- Ag5Au6In [No. 71]: r2SCAN mean Bader charge on silver atoms 0.19 e, mean Bader charge on gold atoms -0.30 e, mean Bader charge on indium atoms 0.83 e
- ordered LaCuGe0.5Si0.5 [No. 187]: r2SCAN Bader volume averaged over La sites 22.4 Å3, Bader volume averaged over Cu sites 17.8 Å3, Bader volume averaged over Ge sites 25.4 Å3, Bader volume averaged over Si sites 25.0 Å3
- C12H14N2O8S2 [No. 14]: r2SCAN+rVV10 electric field gradient Vzz at N -2.05 ×10²¹ V/m², (Vxx − Vyy)/Vzz at the N site 0.10, magnitude of CQ(N) 1.01 MHz, highest nuclear quadrupole resonance frequency of nitrogen 0.786 MHz, electric field gradient Vzz at S 7.77 ×10²¹ V/m², (Vxx − Vyy)/Vzz at the S site 0.04
- SrCo2(AsO4)2 [No. 2]: r2SCAN+U shifted to the HSE06 gap absorption threshold for vertical transitions at α = 1 μm⁻¹ 4.52 eV, theoretical optical absorption onset relative to Eg 0.46 eV, absorption threshold for vertical transitions at α = 10 μm⁻¹ 5.64 eV, 589 nm absorption coefficient due to k-conserving transitions 0.00 per μm, η_max of an ideal 0.5 μm thick solar cell (direct transitions only) 0.0 %
- Sn4AsTe2Se [P2/m]: r2SCAN+rVV10 optical dielectric constant (real part, 633 nm) -18, imaginary part of the dielectric function at 633 nm 51
- RuAg2Zn5 [No. 139]: r2SCAN optical dielectric constant (real part, 633 nm) 0.80, imaginary part of the dielectric function at 633 nm 17
- Ra3P4 [No. 43]: r2SCAN+rVV10 mean Bader charge on radium atoms 1.36 e, mean Bader charge on phosphorus atoms -1.02 e
- MgPdCuSi [No. 216]: r2SCAN unscreened Drude plasma energy 7.05 eV, position of the lowest plasmon resonance 1.73 eV, spectral width of the transmission window above the plasmon 0.00 eV, solar absorptance at zero transmittance 36 %, luminous transmittance T_lum for a 10 nm thin film 32 %, mean imaginary part of the interband dielectric function from 800 to 2500 nm 5.4